Calculated properties

orthorhombic hafnium oxide (Pca2_1), defect pair of a titanium substitutional on hafnium and an oxygen vacancy, charge -2, spin 1, on the O site with 4 Hf at a mean 2.18 Å, about C1 symmetry, nucleus: Hf with 7 O at 2.05 to 2.23 Å, 3.5 Å from the atom with the most spin | HSE (remark: the electron may be partly the host's own) | net spin on the atom (in its Voronoi cell) 0.003 electrons | net d spin on the atom (in its PAW sphere) 0.003 electrons
2H-aluminum nitride, defect pair of a germanium substitutional on aluminum and a nitrogen vacancy, charge -3, spin 1/2, about Cs symmetry, nucleus: Al with 4 N at 1.83 to 2.02 Å, 2.77 Å from the atom with the most spin | HSE | net spin on the atom (in its Voronoi cell) -0.001 electrons | net s spin on the atom (in its PAW sphere) -0.001 electrons | net p spin on the atom (in its PAW sphere) -0.001 electrons
diamond (carbon), defect pair of a beryllium substitutional and a tin substitutional, charge +1, spin 1/2, about Cs symmetry, nucleus: Sn with 6 C at 1.97 to 2.28 Å and 1 Be at 2.08 Å, part of the defect, 2.0 Å from the atom with the most spin | r²SCAN on HSE06 geometries | net spin on the atom (in its Voronoi cell) 0.018 electrons
4H-silicon carbide (P6_3mc), defect pair of a carbon-on-silicon antisite and a scandium substitutional on silicon, 4H polytype, charge 0, spin 1/2, on the hexagonal site of Si and the quasi-cubic site of Si, about Cs symmetry, nucleus: Sc with 4 C at 2.10 to 2.23 Å, part of the defect, 3.0 Å from the atom with the most spin | HSE | net spin on the atom (in its Voronoi cell) 0.009 electrons | net p spin on the atom (in its PAW sphere) 0.002 electrons | net d spin on the atom (in its PAW sphere) 0.006 electrons
HfZrO4 (Pc), Al on Zr's site next to W on Hf's site, polar orthorhombic phase, Hf and Zr in alternate (001) planes, charge -3, spin 1, about C1 symmetry, nucleus: O with 1 Hf at 2.03 Å, 1 Zr at 2.08 Å and 1 W at 2.10 Å, 2.1 Å from the atom with the most spin | r²SCAN on HSE06 geometries | net spin on the atom (in its Voronoi cell) 0.074 electrons
monoclinic zirconia (P2_1/c), defect pair of a gallium substitutional on zirconium and a tantalum substitutional on zirconium, charge -1, spin 1/2, about C1 symmetry, nucleus: Zr with 7 O at 2.04 to 2.28 Å, 3.42 Å from the atom with the most spin | DD-PBE0 on HSE06 geometries | net spin on the atom (in its Voronoi cell) 0.007 electrons
cubic yttrium oxide (Ia-3), defect pair of a fluorine substitutional on oxygen and a nitrogen substitutional on oxygen, charge +1, spin 1/2, about C1 symmetry, nucleus: Y with 4 O at 2.16 to 2.30 Å, 1 N at 2.31 Å and 1 F at 2.53 Å, 2.31 Å from the atom with the most spin | r²SCAN on HSE06 geometries | net spin on the atom (in its Voronoi cell) -0.006 electrons
β-silicon nitride, iridium in an interstitial position, charge +1, spin 1, about S6 symmetry, nucleus: Si with 4 N at 1.71 to 1.76 Å, 2.81 Å from the atom with the most spin, mean of 6 alike | PBEsol on HSE06 geometries | net spin on the atom (in its Voronoi cell) -0.002 electrons
zinc-blende gallium phosphide, defect pair of a zinc substitutional on gallium and a zinc substitutional on gallium, charge -1, spin 1/2, about C2v symmetry, nucleus: Ga with 4 P at 2.32 to 2.37 Å, 2.32 Å from the atom with the most spin, mean of 2 alike | DD-PBE0 on HSE06 geometries (remark: probably depends on the cell's size) | net spin on the atom (in its Voronoi cell) 0.000 electrons
rutile SnO2 (P42/mnm), Zn on Sn's site, charge 0, spin 1, about C2v symmetry, nucleus: Sn with 6 O at 1.99 to 2.16 Å, 2.16 Å from the atom with the most spin, mean of 2 alike | DD-PBE0 on HSE06 geometries (remark: a lower, rearranged state exists) | net spin on the atom (in its Voronoi cell) -0.006 electrons
diamond-cubic germanium, carbon in an interstitial position, at the measured lattice, charge +1, spin 1/2, about C2v symmetry, nucleus: Ge with 4 Ge at 2.39 to 2.45 Å, 3.53 Å from the atom with the most spin, mean of 2 alike | HSE | net spin on the atom (in its Voronoi cell) 0.039 electrons | net s spin on the atom (in its PAW sphere) 0.004 electrons | net p spin on the atom (in its PAW sphere) 0.024 electrons
zinc-blende SiGe (F-43m), Ag on Si's site, an ordered alloy, charge -2, spin 1/2, about C1 symmetry, nucleus: Si with 4 Ge at 2.39 to 2.41 Å, 2.39 Å from the atom with the most spin | DD-PBE0 on HSE06 geometries | net spin on the atom (in its Voronoi cell) 0.037 electrons
hexagonal lanthanum oxide, chromium substitutional on lanthanum, charge 0, spin 3/2, about Cs symmetry, nucleus: La with 7 O at 2.36 to 2.80 Å, 3.97 Å from the atom with the most spin, mean of 2 alike | PBEsol on HSE06 geometries | net spin on the atom (in its Voronoi cell) 0.010 electrons
rutile (titanium dioxide), cobalt substitutional on titanium, charge 0, spin 1/2, about C1 symmetry, nucleus: Co with 6 O at 1.85 to 1.91 Å, part of the defect and with the most spin | DD-PBE0 on HSE06 geometries (remark: a lower, rearranged state exists) | net spin on the atom (in its Voronoi cell) 0.880 electrons
diamond cubic silicon (Fd-3m), defect pair of a gold substitutional and a bismuth substitutional, charge -1, spin 1/2, about C1 symmetry, nucleus: Si with 4 Si at 2.36 to 2.37 Å, 3.81 Å from the atom with the most spin, mean of 2 alike | r²SCAN on HSE06 geometries | net spin on the atom (in its Voronoi cell) 0.032 electrons
α-Al2O3 (R-3c), Ge on Al's site next to Mg on Al's site, charge +1, spin 1/2, about C1 symmetry, nucleus: Mg with 6 O at 1.93 to 2.11 Å, part of the defect, 2.01 Å from the atom with the most spin | r²SCAN on HSE06 geometries (remark: HSE06, which gave the structure, may spread the hole too far) | net spin on the atom (in its Voronoi cell) 0.000 electrons